According to r²SCAN ΔSCF on r²SCAN+rVV10 geometries, a surface Hf atom (bonded to 6 O, and to Se of the adsorbate; 1.8 Å below the adsorbate-free surface's top heavy atom) beside intact adsorbed H2Se on monoclinic HfO₂(1̄11) hydroxylated to 2.3 bridged and 2.3 terminal OH groups/nm² (surface concentration Γ = 0.76 nm⁻²) (remark: its lab check passed, but had no case like this; its calibration, in a metal, may not carry over; at best metastable, as a reacted form is lower; less sure for a transition metal in a compound) has a Hf 4f7/2 binding energy (referenced to the vacuum level of the adsorbate-free surface, calibrated to one measured line) of 21.46 eV.